DFT results

Crystal  Symmetry  Theory  Result
IrRhAu4Zn10  Cmmm  DFT-PBEsol  average distance between Rh and its 12 nearest neighbours 2.698 angstrom
V$_{3}$Rh$_{2}$Pt$_{3}$  Pm, No. 6  DFT-r2SCAN  average distance between Rh and its 12 nearest neighbours 2.698 angstrom; average distance between Pt and its 12 nearest neighbours 2.712 angstrom